{"compound": "trigonal F6 La1 Na1 Sr1", "space_group": "P3", "method": "DFT-PBEsol", "calculated widest DOS gap near the Fermi level EF [eV]": 6.674, "calculated gap between the highest occupied and lowest unoccupied levels [eV]": 6.674}
{"compound": "trigonal Al1 Au1 Hf1 Ni1", "space_group": "P-3m1", "system": "point defect Zr_Hf, on 1 of 8 sublattice sites", "method": "HSE12s", "density of states within about 0.4 eV of the Fermi energy [states/eV per atom]": 0.350}
{"compound": "rhombohedral Cu3 Ni2 Pt1", "space_group": "R-3m", "method": "MACE-MPA-0 (machine-learned potential)", "enthalpy of formation [eV/atom]": -0.04}
{"compound": "orthorhombic Al2 Rh1 Ru3 Ti2", "space_group": "Pmm2", "system": "neutral point defect Ti_Ru (next to 2 Al and 6 Ti), 32-atom host supercell", "method": "DFT-HSE06", "density of states within about 0.4 eV of the Fermi energy [states/eV per atom]": 0.257}
{"compound": "hexagonal Ga1 Ge1 N2 Ti4", "space_group": "P-6m2", "system": "point defect Sn_Ga, on 1 of 4 sublattice sites", "method": "r2SCAN+rVV10+SOC", "density of states within about 0.4 eV of the Fermi energy [states/eV per atom]": 0.480}
{"compound": "B3 AlP", "method": "DFT-r2SCAN", "a-axis lattice constant [Å]": 5.479, "volumetric mass density [g/cm3]": 2.341, "mean nearest-neighbor separation [Å]": 2.372, "mean P–neighbor distance (4 nearest neighbors) [Å]": 2.372, "measured": "a = 5.46 Å (300 K), density = 2.401 g/cm³ (zincblende)"}
{"compound": "cubic Cd1 Mg3 S4", "space_group": "P-43m", "method": "DFT-PBEsol", "shear modulus (VRH average) [GPa]": 18.03, "Hill-averaged Young's modulus [GPa]": 49.11, "CdS–MgS mixing energy (F-43m endmembers as reference) [meV atom⁻¹]": -0.762, "νH": 0.361, "speed of sound (longitudinal, polycrystalline) [km/s]": 5.427, "transverse elastic wave velocity in the polycrystal [km/s]": 2.527}
{"compound": "tetragonal Au1 La1 Y1 Zn1", "space_group": "P4mm", "system": "(110) slab, film thickness 5.1 Å", "method": "DFT-PBEsol", "surface energy γ [J m⁻²]": 1.04}
{"compound": "Ba2PdSe", "space_group": "R-3m", "method": "DFT-HSE06", "calculated Eg [eV]": 1.18}
{"compound": "monoclinic Ni1 O4 W1", "space_group": "P2₁/c", "system": "(010) slab, film thickness 7.0 Å", "method": "DFT-r2SCAN", "electron affinity χ [eV]": 5.84}
{"compound": "monoclinic Ag1 Fr1 Li2 S2", "space_group": "C2/m", "method": "PET-MAD-S 1.6 (machine-learned potential)", "shear modulus (VRH average) [GPa]": 4.66, "Hill-averaged Young's modulus [GPa]": 12.11, "Γ-point frequency of the computational cell's topmost phonon branch [cm-1]": 592.0, "νH": 0.299, "speed of sound (longitudinal, polycrystalline) [km/s]": 2.175, "transverse elastic wave velocity in the polycrystal [km/s]": 1.164}
{"compound": "ε-GaSe", "system": "point defect Rh_Ga (site 1 of 2), on 1 of 16 sublattice sites", "method": "r2SCAN+D3(BJ)", "remark": "doubtful", "total spin moment per cell [μ_B]": 0.222, "highest spin moment of any atom [μ_B]": 0.150}
{"compound": "hexagonal Ge3 Y2 Zn6", "space_group": "P-62m", "method": "DFT-PBEsol", "remark": "without LO-TO splitting", "highest phonon wavenumber at q = 0 (without LO–TO splitting) [cm-1]": 256}
{"compound": "tetragonal O4 Ru1 Ta1", "space_group": "I4₁md", "system": "(100) slab, film thickness 10.2 Å", "method": "DFT-r2SCAN", "density of states within about 0.2 eV of the Fermi energy [states/eV per atom]": 0.199, "DOS spin polarization near EF [%]": -99.71, "highest spin moment of any atom [μ_B]": 1.090}
{"compound": "Zr3MoRh2", "space_group": "P4/mmm", "system": "Nb substituting for Zr (14-fold site), 1 in 12", "method": "DFT (LDA)", "density of states within about 0.4 eV of the Fermi energy [states/eV per atom]": 0.704}
{"compound": "Ca4FePtO8", "space_group": "Cmmm", "method": "DFT-PBEsol", "net magnetic moment μ [Bohr magnetons per atom]": 0.28}
{"compound": "tetragonal As1 Sc1 Se1", "space_group": "I4/mmm", "system": "neutral point defect Cᵢ, 30-atom simulation cell, with respect to the elemental phases", "method": "PET-OMat-S (machine-learned potential)", "ΔEf [eV]": 3.78}
{"compound": "tetragonal Ag1 In1 Mg2 Te4", "space_group": "I-42m", "system": "point defect Ga_In, on 1 of 4 sublattice sites", "method": "DFT-HSE06", "remark": "doubtful: it includes the strain energy of another functional's geometry", "energy of substitution [eV]": 0.12}
{"compound": "orthorhombic Al1 Au5 Pd6", "space_group": "Immm", "system": "neutral point defect Va_Au (site 2 of 3), 24-atom simulation cell, with respect to the elemental phases", "method": "DFT (LDA)", "remark": "doubtful: it includes the strain energy of another functional's geometry", "ΔEf [eV]": 2.01}
{"compound": "NiAs-type TiSe", "space_group": "P63/mmc", "system": "Li substituting for Ti, 1 in 18", "method": "HSE12s", "density of states within about 0.4 eV of the Fermi energy [states/eV per atom]": 0.495}
{"compound": "monoclinic Ca2 Hg3 Mg1 O6", "space_group": "C2/m", "method": "DFT-PBEsol", "static k value": 8.2}
{"compound": "Au1 Zn2 Zr1", "system": "film, in (110) orientation,, thickness ≈ 9 Å, Ga substituted for the outermost Zn", "method": "DFT-PBEsol", "mean nearest-neighbor separation [Å]": 2.735, "vertical distance between the top and bottom atoms [Å]": 7.485, "separation between a replacement atom and the closest atom in the rest of the thin film [Å]": 2.752}
{"compound": "C1 F2 Ti2", "system": "ultrathin sheet", "method": "DFT-PBEsol", "WF [eV]": 4.67}
{"compound": "trigonal K6 O2 Se1", "space_group": "P-31m", "system": "(11-20) slab, film thickness 13.8 Å", "method": "HISS+SOC", "electron affinity χ [eV]": 0.84}
{"compound": "Zr2TiVC4", "space_group": "R3m", "system": "(11-20) surface, 6.3 Å film", "method": "DFT-PBEsol", "density of states within about 0.2 eV of the Fermi energy [states/eV per atom]": 0.452}
{"compound": "orthorhombic Al5 Ir6 Zr1", "space_group": "Cmmm", "system": "(010) slab, film thickness 6.3 Å", "method": "DFT-r2SCAN", "calculated Eg [eV]": 0.00}
{"compound": "hexagonal B1 Ca3 O3 P1", "space_group": "P6₃/mmc", "system": "point defect Ni_B, on 1 of 6 sublattice sites", "method": "r2SCAN+rVV10", "total spin moment per cell [μ_B]": 3, "highest spin moment of any atom [μ_B]": 1.482}
{"compound": "orthorhombic Ca1 Ge2 O5", "space_group": "Pbam", "system": "point defect Fe_Ge (6-fold site), on 1 of 8 sublattice sites", "method": "TPSSh", "remark": "doubtful: the run may have ended in a false, metastable or unconverged electronic or spin state", "total spin moment per cell [μ_B]": 2, "highest spin moment of any atom [μ_B]": 1.853}
{"compound": "trigonal Cs1 K1 Na1 P1", "space_group": "P-3m1", "system": "(10-10) slab, film thickness 9.0 Å", "method": "r2SCAN+D3(BJ)", "IP [eV]": 1.78}
{"compound": "rhombohedral Al1 N8 Sc7", "space_group": "R-3m", "method": "SevenNet-0+D3(BJ) (machine-learned potential)", "elastic stiffness c44 [GPa]": 117.0, "νH": 0.277}
{"compound": "Cl1 Li1 O2", "system": "point defect S_Cl in a sheet, on 1 of 8 sublattice sites", "method": "DFT-r2SCAN", "remark": "doubtful: two programs disagree under PBEsol", "highest spin moment of any atom [μ_B]": 0.357}
{"compound": "orthorhombic Ni10 S1 Se3 Si2", "space_group": "Amm2", "method": "r2SCAN+D3(BJ)", "density of states within about 0.4 eV of the Fermi energy [states/eV per atom]": 0.541, "Ni₅SiSe₂–Ni₅SiS₂ mixing energy (I4/mmm endmembers as reference) [meV atom⁻¹]": -0.530}